Computed values

r²SCAN predicts that an O atom (bonded to 3 In; 2.77 Å from the defect) at an O vacancy holding two H (charge 0; as two H on metals; the missing O was bonded to 3 In and 1 Zn; nearest metals In at 2.0 Å, In at 2.1 Å, In at 2.4 Å, Zn at 2.7 Å and In at 3.3 Å) in indium zinc oxide (amorphous, 2 In per 1 Zn) (remark: not checked against measurements; a learned potential made the glass; with the core hole its sign may differ) has an initial-state O 1s binding-energy shift (relative to its element's mean in the defect-free film) of -0.17 eV and an initial-state O 1s binding-energy shift (relative to the same atom without the defect) of -0.07 eV. r²SCAN predicts that an O atom (bonded to 2 Ga and 1 Zn; 3.29 Å from the defect) at interstitial H (charge +1; as a hydroxyl; nearest metals Ga at 2.4 Å, Zn at 2.6 Å, Zn at 2.6 Å, Ga at 2.8 Å and Zn at 3.1 Å) in amorphous In-Ga-Zn oxide (In:Ga:Zn = 1:3:6) (remark: not checked against measurements; a learned potential made the glass; without the cell's charged background, about 0.2 eV higher per unit of positive charge; with the core hole its sign may differ) has an initial-state O 1s binding-energy shift (relative to its element's mean in the defect-free film) of 0.28 eV and an initial-state O 1s binding-energy shift (relative to the same atom without the defect) of 0.04 eV. r²SCAN gives an O atom (bonded to 2 Ga and 1 Zn; 3.29 Å from the defect) at an O vacancy (charge +2; the missing O was bonded to 1 Ga and 2 Zn; nearest metals Zn at 1.8 Å, Ga at 1.9 Å, Zn at 2.2 Å, Ga at 3.1 Å and Zn at 3.4 Å) in gallium zinc oxide (amorphous, 1 Ga per 2 Zn) (remark: not checked against measurements; a learned potential made the glass; includes a lasting rearrangement of the glass; without the cell's charged background, about 0.2 eV higher per unit of positive charge; with the core hole its sign may differ) an initial-state O 1s binding-energy shift (relative to its element's mean in the defect-free film) of 0.17 eV and an initial-state O 1s binding-energy shift (relative to the same atom without the defect) of -0.13 eV. r²SCAN predicts that an O atom (bonded to 2 In and 1 Ga; 2.38 Å from the defect) at interstitial H (charge -1; as a hydroxyl; nearest metals Ga at 2.4 Å, In at 2.7 Å, In at 2.8 Å, Ga at 2.8 Å and In at 3.0 Å) in amorphous In-Ga oxide (In:Ga = 2:1) (remark: not checked against measurements; a learned potential made the glass; it may ionize in a larger cell; metals trap two of the electrons, and in HSE06 such forms are almost never as stable as charge +1; without the cell's charged background, about 0.2 eV higher per unit of positive charge; with the core hole its sign may differ) has an initial-state O 1s binding-energy shift (relative to its element's mean in the defect-free film) of -0.03 eV and an initial-state O 1s binding-energy shift (relative to the same atom without the defect) of 0.18 eV. r²SCAN predicts that an O atom (bonded to 2 In and 2 Zn; 2.76 Å from the defect) at interstitial H (charge +1; as a hydroxyl; nearest metals Zn at 2.2 Å, In at 2.5 Å, In at 2.7 Å, Zn at 2.8 Å and Zn at 2.9 Å) in indium zinc oxide (amorphous, 1 In per 2 Zn) (remark: not checked against measurements; a learned potential made the glass; without the cell's charged background, about 0.2 eV higher per unit of positive charge; with the core hole its sign may differ) has an initial-state O 1s binding-energy shift (relative to its element's mean in the defect-free film) of 0.21 eV and an initial-state O 1s binding-energy shift (relative to the same atom without the defect) of -0.06 eV. r²SCAN gives an O atom (bonded to 1 In and 2 Ga; 3.17 Å from the defect) at interstitial H (charge -1; as a hydroxyl; nearest metals In at 2.6 Å, In at 2.6 Å, Ga at 2.7 Å, Ga at 2.8 Å and Ga at 3.0 Å) in amorphous multicomponent oxide with In, Ga and Zn cations in a mole ratio of 1:2:1 (remark: not checked against measurements; a learned potential made the glass; metals trap two of the electrons, and in HSE06 such forms are almost never as stable as charge +1; includes a lasting rearrangement of the glass; without the cell's charged background, about 0.2 eV higher per unit of positive charge; with the core hole its sign may differ) an initial-state O 1s binding-energy shift (relative to its element's mean in the defect-free film) of 0.14 eV and an initial-state O 1s binding-energy shift (relative to the same atom without the defect) of 0.23 eV. r²SCAN gives an O atom (bonded to 1 Ga and 3 Zn; 3.51 Å from the defect) at interstitial H (charge -1; as a hydroxyl; nearest metals Ga at 2.4 Å, Zn at 2.6 Å, Zn at 2.7 Å, Zn at 2.8 Å and Zn at 2.8 Å) in gallium zinc oxide (amorphous, 1 Ga per 5 Zn) (remark: not checked against measurements; a learned potential made the glass; metals trap two of the electrons, and in HSE06 such forms are almost never as stable as charge +1; includes a lasting rearrangement of the glass; without the cell's charged background, about 0.2 eV higher per unit of positive charge; with the core hole its sign may differ) an initial-state O 1s binding-energy shift (relative to its element's mean in the defect-free film) of 0.42 eV and an initial-state O 1s binding-energy shift (relative to the same atom without the defect) of -0.01 eV. r²SCAN predicts that an O atom (bonded to 4 Zn; 2.67 Å from the defect) at interstitial H (charge -1; as H on metal; nearest metals Zn at 1.7 Å, Zn at 1.7 Å, Zn at 1.7 Å, Zn at 3.3 Å and Zn at 3.4 Å) in indium zinc oxide (amorphous, 1 In per 5 Zn) (remark: not checked against measurements; a learned potential made the glass; usually not the lowest form at this charge; without the cell's charged background, about 0.2 eV higher per unit of positive charge; with the core hole its sign may differ) has an initial-state O 1s binding-energy shift (relative to its element's mean in the defect-free film) of -0.02 eV and an initial-state O 1s binding-energy shift (relative to the same atom without the defect) of -0.01 eV. r²SCAN gives an O atom (bonded to 3 In and 1 Zn; 2.97 Å from the defect) at an O vacancy holding one H (charge +1; as H on metal; the missing O was bonded to 3 In; nearest metals In at 1.9 Å, In at 2.3 Å, In at 2.6 Å, Zn at 3.3 Å and Zn at 3.3 Å) in indium zinc oxide (amorphous, 1 In per 1 Zn) (remark: not checked against measurements; a learned potential made the glass; includes a lasting rearrangement of the glass; without the cell's charged background, about 0.2 eV higher per unit of positive charge; with the core hole its sign may differ) an initial-state O 1s binding-energy shift (relative to its element's mean in the defect-free film) of -0.01 eV and an initial-state O 1s binding-energy shift (relative to the same atom without the defect) of -0.09 eV. r²SCAN predicts that an O atom (bonded to 2 Ga and 1 Zn; 2.97 Å from the defect) at an O vacancy holding one H (charge -1; as H on metal; the missing O was bonded to 3 Ga; nearest metals Ga at 1.2 Å, Ga at 1.8 Å, Ga at 2.8 Å, Ga at 2.9 Å and Zn at 3.5 Å) in amorphous Ga-Zn oxide (Ga:Zn = 2:1) (remark: not checked against measurements; a learned potential made the glass; metals trap two of the electrons; without the cell's charged background, about 0.2 eV higher per unit of positive charge; with the core hole its sign may differ) has an initial-state O 1s binding-energy shift (relative to its element's mean in the defect-free film) of -0.30 eV and an initial-state O 1s binding-energy shift (relative to the same atom without the defect) of -0.13 eV. r²SCAN gives an O atom (bonded to 2 Ga and 2 Zn; 3.14 Å from the defect) at an O vacancy with one H 2.5 Å away (charge -1; as H on metal; the missing O was bonded to 1 Ga and 2 Zn; the metals nearest to the vacant site are Ga at 1.6 Å, Zn at 1.7 Å, Zn at 2.2 Å, Ga at 2.9 Å and Ga at 3.3 Å) in gallium zinc oxide (amorphous, 1 Ga per 1 Zn) (remark: not checked against measurements; a learned potential made the glass; metals trap two of the electrons; without the cell's charged background, about 0.2 eV higher per unit of positive charge; with the core hole its sign may differ) an initial-state O 1s binding-energy shift (relative to its element's mean in the defect-free film) of -0.14 eV and an initial-state O 1s binding-energy shift (relative to the same atom without the defect) of -0.22 eV. r²SCAN gives an O atom (bonded to 3 Ga; 2.31 Å from the defect) at an O vacancy (charge +2; the missing O was bonded to 3 Ga; nearest metals Ga at 2.3 Å, Ga at 2.3 Å, Ga at 2.5 Å, Ga at 3.1 Å and Ga at 3.1 Å) in amorphous Ga2O3 (remark: not checked against measurements; a learned potential made the glass; without the cell's charged background, about 0.2 eV higher per unit of positive charge; with the core hole its sign may differ) an initial-state O 1s binding-energy shift (relative to its element's mean in the defect-free film) of 0.30 eV and an initial-state O 1s binding-energy shift (relative to the same atom without the defect) of 1.03 eV. r²SCAN gives an O atom (bonded to 2 In, 1 Ga and 1 Zn; 2.49 Å from the defect) at interstitial H (charge -1; as H on metal; nearest metals Ga at 1.9 Å, Ga at 2.0 Å, In at 2.0 Å, Zn at 2.6 Å and In at 3.3 Å) in amorphous multicomponent oxide with In, Ga and Zn cations in a mole ratio of 2:3:1 (remark: not checked against measurements; a learned potential made the glass; usually not the lowest form at this charge; without the cell's charged background, about 0.2 eV higher per unit of positive charge; with the core hole its sign may differ) an initial-state O 1s binding-energy shift (relative to its element's mean in the defect-free film) of 0.14 eV and an initial-state O 1s binding-energy shift (relative to the same atom without the defect) of -0.12 eV. r²SCAN gives an O atom (bonded to 3 In and 1 Zn; 3.71 Å from the defect) at an O vacancy (charge +2; the missing O was bonded to 2 In, 1 Ga and 1 Zn; nearest metals In at 2.3 Å, In at 2.3 Å, Ga at 2.3 Å, Zn at 2.4 Å and Ga at 3.6 Å) in amorphous multicomponent oxide with In, Ga and Zn cations in a mole ratio of 3:2:1 (remark: not checked against measurements; a learned potential made the glass; includes a lasting rearrangement of the glass; without the cell's charged background, about 0.2 eV higher per unit of positive charge; with the core hole its sign may differ) an initial-state O 1s binding-energy shift (relative to its element's mean in the defect-free film) of 0.10 eV and an initial-state O 1s binding-energy shift (relative to the same atom without the defect) of 0.21 eV. r²SCAN gives an O atom (bonded to 2 In and 1 Ga; 2.93 Å from the defect) at an O vacancy holding one H (charge +1; as H on metal; the missing O was bonded to 2 In and 1 Ga; nearest metals Ga at 1.8 Å, In at 2.1 Å, In at 2.6 Å, In at 3.2 Å and In at 3.7 Å) in amorphous multicomponent oxide with In, Ga and Zn cations in a mole ratio of 3:1:1 (remark: not checked against measurements; a learned potential made the glass; without the cell's charged background, about 0.2 eV higher per unit of positive charge; with the core hole its sign may differ) an initial-state O 1s binding-energy shift (relative to its element's mean in the defect-free film) of 0.16 eV and an initial-state O 1s binding-energy shift (relative to the same atom without the defect) of 0.08 eV. r²SCAN predicts that an O atom (bonded to 3 In and 1 Zn; 3.37 Å from the defect) at an O vacancy (charge 0; the missing O was bonded to 3 In and 1 Zn; nearest metals In at 2.1 Å, In at 2.1 Å, Zn at 2.6 Å, In at 2.9 Å and Zn at 3.7 Å) in amorphous In-Ga-Zn oxide (In:Ga:Zn = 10:1:1) (remark: not checked against measurements; a learned potential made the glass; with the core hole its sign may differ) has an initial-state O 1s binding-energy shift (relative to its element's mean in the defect-free film) of -0.05 eV and an initial-state O 1s binding-energy shift (relative to the same atom without the defect) of -0.28 eV. r²SCAN gives an O atom (bonded to 4 In; 2.81 Å from the defect) at an O vacancy (charge +2; the missing O was bonded to 3 In; nearest metals In at 2.1 Å, In at 2.2 Å, In at 2.5 Å, In at 3.4 Å and In at 3.8 Å) in amorphous In2O3 (remark: not checked against measurements; a learned potential made the glass; without the cell's charged background, about 0.2 eV higher per unit of positive charge; with the core hole its sign may differ) an initial-state O 1s binding-energy shift (relative to its element's mean in the defect-free film) of -0.08 eV and an initial-state O 1s binding-energy shift (relative to the same atom without the defect) of 0.16 eV. r²SCAN predicts that an O atom (neighbours Ga at 1.84 Å (which has 4 O), Ga at 1.98 Å (3 O), In at 2.22 Å (6 O); 3.14 Å from the defect) at an O vacancy (charge 0; the missing O was bonded to 1 In and 2 Ga; nearest metals In at 1.8 Å, Ga at 1.8 Å, Ga at 3.0 Å, Ga at 3.1 Å and Ga at 3.5 Å) in indium gallium oxide (amorphous, 1 In per 5 Ga) (remark: not checked against measurements; a learned potential made the glass; with the core hole its sign may differ) has an initial-state O 1s binding-energy shift (relative to its element's mean in the defect-free film) of -0.08 eV and an initial-state O 1s binding-energy shift (relative to the same atom without the defect) of -0.57 eV. r²SCAN predicts that an O atom (bonded to 4 Ga; 3.87 Å from the defect) at an O vacancy (charge +2; the missing O was bonded to 3 Ga; nearest metals Ga at 1.9 Å, Ga at 2.2 Å, Ga at 2.6 Å, In at 2.8 Å and Ga at 3.1 Å) in indium gallium oxide (amorphous, 1 In per 2 Ga) (remark: not checked against measurements; a learned potential made the glass; includes a lasting rearrangement of the glass; without the cell's charged background, about 0.2 eV higher per unit of positive charge; with the core hole its sign may differ) has an initial-state O 1s binding-energy shift (relative to its element's mean in the defect-free film) of 0.58 eV and an initial-state O 1s binding-energy shift (relative to the same atom without the defect) of 0.13 eV. r²SCAN predicts that an O atom (bonded to 1 In and 2 Ga; 2.58 Å from the defect) at an O vacancy (charge 0; the missing O was bonded to 1 In, 1 Ga and 2 Zn; nearest metals Ga at 1.6 Å, In at 1.6 Å, Zn at 2.7 Å, Zn at 2.9 Å and Ga at 3.1 Å) in amorphous In-Ga-Zn oxide (In:Ga:Zn = 1:1:2) (remark: not checked against measurements; a learned potential made the glass; with the core hole its sign may differ) has an initial-state O 1s binding-energy shift (relative to its element's mean in the defect-free film) of 0.11 eV and an initial-state O 1s binding-energy shift (relative to the same atom without the defect) of -0.12 eV. r²SCAN gives an O atom (bonded to 2 In and 1 Zn; 3.12 Å from the defect) at an O vacancy (charge +2; the missing O was bonded to 2 In and 1 Zn; nearest metals Zn at 2.1 Å, In at 2.4 Å, In at 2.8 Å, Zn at 3.1 Å and Zn at 3.1 Å) in amorphous multicomponent oxide with In, Ga and Zn cations in a mole ratio of 2:1:3 (remark: not checked against measurements; a learned potential made the glass; includes a lasting rearrangement of the glass; without the cell's charged background, about 0.2 eV higher per unit of positive charge; with the core hole its sign may differ) an initial-state O 1s binding-energy shift (relative to its element's mean in the defect-free film) of 0.52 eV and an initial-state O 1s binding-energy shift (relative to the same atom without the defect) of 0.28 eV. r²SCAN gives an O atom (bonded to 3 In; 2.57 Å from the defect) at interstitial H (charge -1; as H on metal; nearest metals In at 1.9 Å, In at 1.9 Å, In at 2.3 Å, In at 3.0 Å and Zn at 3.6 Å) in amorphous In-Zn oxide (In:Zn = 5:1) (remark: not checked against measurements; a learned potential made the glass; usually not the lowest form at this charge; without the cell's charged background, about 0.2 eV higher per unit of positive charge; with the core hole its sign may differ) an initial-state O 1s binding-energy shift (relative to its element's mean in the defect-free film) of -0.62 eV and an initial-state O 1s binding-energy shift (relative to the same atom without the defect) of -0.01 eV. r²SCAN predicts that an O atom (bonded to 2 In and 2 Zn; 2.73 Å from the defect) at an O vacancy holding one H (charge -1; as H on metal; the missing O was bonded to 1 In, 1 Ga and 1 Zn; nearest metals Ga at 1.5 Å, Zn at 1.7 Å, In at 2.3 Å, Zn at 3.0 Å and Zn at 3.3 Å) in low-density amorphous structure of InGaZnO4 at 5.24 grams per cubic centimetre (remark: not checked against measurements; a learned potential made the glass; it may ionize in a larger cell; metals trap two of the electrons, and in HSE06 such forms are almost never as stable as charge +1; without the cell's charged background, about 0.2 eV higher per unit of positive charge; with the core hole its sign may differ) has an initial-state O 1s binding-energy shift (relative to its element's mean in the defect-free film) of -0.12 eV and an initial-state O 1s binding-energy shift (relative to the same atom without the defect) of 0.09 eV. r²SCAN predicts that an O atom (bonded to 2 In, 1 Ga and 1 Zn; 3.67 Å from the defect) at interstitial H (charge -1; as a hydroxyl; nearest metals Zn at 2.7 Å, In at 2.7 Å, In at 3.1 Å, Zn at 3.2 Å and Ga at 3.3 Å) in amorphous multicomponent oxide with In, Ga and Zn cations in a mole ratio of 1:4:1 (remark: not checked against measurements; a learned potential made the glass; metals trap two of the electrons, and in HSE06 such forms are almost never as stable as charge +1; without the cell's charged background, about 0.2 eV higher per unit of positive charge; with the core hole its sign may differ) has an initial-state O 1s binding-energy shift (relative to its element's mean in the defect-free film) of 0.22 eV and an initial-state O 1s binding-energy shift (relative to the same atom without the defect) of 0.11 eV.